With rev-vdW-DF2, we obtain for the band of the antisymmetric Mo-O stretch of O bonded to Mo (one mode per cell) at the reacting site after the step Si-H* + MoO2Cl2 → Si-MoO2Cl* + HCl on Si(100)-(2×1), with one H on each dimer atom (1.2 nm² cell) (remark: the product may have lower forms) an average length of the stretching bonds of 1.703 Å.
With r2SCAN+rVV10, we obtain for the band of the symmetric Si-C stretch of CH3 bonded to Si (mixed with the motion of the slab's own bonds; one mode per cell) at the reacting site after the step O-H* + SiMe3(OEt) → O-SiMe3* + EtOH on amorphous SiO<sub>2</sub> surface with 4.1 OH groups per nm² (1.5 nm² supercell) (remark: one small patch, and a learned potential made the glass; the product may have lower forms) an average length of the stretching bonds of 1.856 Å and a bond-parallel Cartesian force constant k<sub>∥</sub> between the two bonded atoms of 15.6 eV/Å².